Task: estimate the transition-state theory on optB88-vdW//r²SCAN+rVV10 result for the reaction O-H* + HfCp(NMe2)3 → O-Hf(C5H5)(NMe2)2* + HNMe2 (HfCp(NMe2)3 = (cyclopentadienyl)tris(dimethylamido)hafnium) at a full inhibitor layer of 2,2,6,6-tetramethyl-3,5-heptanedione (enol) (bound by Hthd + OH* → C11H19O2* + H2O; 1.4 per nm²) on amorphous SiO$_2$ with 4.1×10¹⁴ OH/cm² (10 Pa gas pressure, 1.45 nm² cell) (remark: not checked against measurements; one patch of a glass that a learned potential made; the reference layer relaxed to a lower form; the slab has a lower form; with estimated vibrations).
Answer: Arrhenius activation energy of the reaction from the adsorbed state at 250 °C 1.39 eV, log10 of the first-order rate constant for reaction of the adsorbed species, in s⁻¹, at 250 °C -3.8, log10 of the reverse rate constant in s⁻¹ at 250 °C 9.6 and log10 of the probability of reaction per gas-surface collision at 250 °C -12.3